SnAsSe3 (space group No. 186), nanosheet, 3 layers; HSE06+D3(BJ); average DOS within approximately ±0.2 eV of the Fermi level 0.413 states/eV per atom
ZrV2Te6 (space group No. 12); MS0; average DOS within approximately ±0.2 eV of the Fermi level 0.396 states/eV per atom; spin polarization around the Fermi energy 29.48 %; maximum local spin moment 1.713 μ_B
K2N2Cl (space group No. 12); HSE06; average DOS within approximately ±0.2 eV of the Fermi level 0.313 states/eV per atom
LaPd2SbP(100) surface (space group No. 129), 6.7 Å film; r²SCAN+SOC (remark: doubtful); average DOS within approximately ±0.2 eV of the Fermi level 0.420 states/eV per atom
Sc4PtAu2Zn (space group R-3m); r2SCAN; average DOS within approximately ±0.2 eV of the Fermi level 0.586 states/eV per atom
BaInGa2Ge(100) surface (space group No. 5), 7.2 Å film; HISS+SOC (remark: doubtful); average DOS within approximately ±0.2 eV of the Fermi level 0.226 states/eV per atom
WTiSiGe3 (space group No. 5); optB86b-vdW; average DOS within approximately ±0.2 eV of the Fermi level 0.386 states/eV per atom
YbHg2(10-11) surface (space group No. 191), 10.6 Å film; GAM (remark: doubtful); average DOS within approximately ±0.2 eV of the Fermi level 0.735 states/eV per atom
BaSrCuGe(11-20) surface (space group No. 160), 8.6 Å film; r2SCAN; average DOS within approximately ±0.2 eV of the Fermi level 0.601 states/eV per atom
Zr2CrN3(010) surface (space group No. 71), 9.0 Å film; r²SCAN+rVV10; average DOS within approximately ±0.2 eV of the Fermi level 0.282 states/eV per atom; maximum local spin moment 3.108 μ_B
L12 TaRh3(111) surface, 17.8 Å film; N12-SX; average DOS within approximately ±0.2 eV of the Fermi level 0.428 states/eV per atom
Rh2Pt (space group No. 139); PBEsol+SOC; average DOS within approximately ±0.2 eV of the Fermi level 1.554 states/eV per atom; average electron speed at the Fermi level 3.953 10⁵ m/s
ZrTiPd2(110) surface (space group No. 123), 6.5 Å film; PBEsol; average DOS within approximately ±0.2 eV of the Fermi level 1.022 states/eV per atom
ZrSeTe (space group No. 12), nanosheet, 2 layers; rev-vdW-DF2; average DOS within approximately ±0.2 eV of the Fermi level 0.164 states/eV per atom
HfVSe3Te (space group No. 8); PBEsol; average DOS within approximately ±0.2 eV of the Fermi level 0.563 states/eV per atom; spin polarization around the Fermi energy 73.42 %; maximum local spin moment 1.734 μ_B
RuCo2GeSi2(110) surface (space group No. 99), 8.1 Å film; PBEsol; average DOS within approximately ±0.2 eV of the Fermi level 0.596 states/eV per atom; spin polarization around the Fermi energy 6.64 %; maximum local spin moment 0.124 μ_B
PtBi2Se(11-20) surface (space group No. 166), 5.9 Å film; r²SCAN+SOC; average DOS within approximately ±0.2 eV of the Fermi level 0.442 states/eV per atom
bcc vanadium(001) surface, 10.4 Å film; PBEsol; average DOS within approximately ±0.2 eV of the Fermi level 1.421 states/eV per atom
ScHfGe4 (space group Amm2), (110) surface, 8.0 Å film; r2SCAN; average DOS within approximately ±0.2 eV of the Fermi level 0.428 states/eV per atom
YCuP(11-20) surface (space group No. 187), 11.7 Å film; HSE06 (remark: doubtful); average DOS within approximately ±0.2 eV of the Fermi level 0.459 states/eV per atom
Fe2Ni5 (space group No. 166); PBEsol; average DOS within approximately ±0.2 eV of the Fermi level 1.200 states/eV per atom; spin polarization around the Fermi energy -61.61 %; G_Hill 98.23 GPa; modulus of elasticity (Hill average) 255.2 GPa; c11 363.4 GPa; c12 147.5 GPa
Mg3La(0001) surface (space group No. 194), 10.5 Å film; PBEsol (remark: doubtful); average DOS within approximately ±0.2 eV of the Fermi level 0.832 states/eV per atom
Al, (001) film, about 12 Å thick, with Nb for the outermost Al; PBEsol; average DOS within approximately ±0.2 eV of the Fermi level 0.877 states/eV per atom
MgCu2In, thin film exposing the (110) face, about 11 Å thick; BEEF-vdW; average DOS within approximately ±0.2 eV of the Fermi level 0.299 states/eV per atom
Ti3RuZn2, thin film exposing the (101) face, about 9 Å thick ({310} on the underlying cubic axes); HSE06; average DOS within approximately ±0.2 eV of the Fermi level 0.474 states/eV per atom
WSi2C3(010) surface (space group No. 44), 9.6 Å film; r²SCAN+SOC; average DOS within approximately ±0.2 eV of the Fermi level 0.230 states/eV per atom
Ti3Mo2Pt(110) surface (space group No. 123), 8.9 Å film; HISS; average DOS within approximately ±0.2 eV of the Fermi level 0.704 states/eV per atom
VNi3, thin film exposing the (10-10) face, about 8 Å thick; PBEsol; average DOS within approximately ±0.2 eV of the Fermi level 0.738 states/eV per atom
Ta3W2Mo (space group P3m1); optPBE-vdW; average DOS within approximately ±0.2 eV of the Fermi level 0.807 states/eV per atom
TiPt(010) surface (space group No. 62), 8.9 Å film; rMS-RPBEl; average DOS within approximately ±0.2 eV of the Fermi level 1.162 states/eV per atom
SrPdAgSi2(100) surface (space group No. 119), 8.7 Å film; r2SCAN; average DOS within approximately ±0.2 eV of the Fermi level 0.517 states/eV per atom
Ba5Ca (space group No. 123); r²SCAN+SOC; average DOS within approximately ±0.2 eV of the Fermi level 1.272 states/eV per atom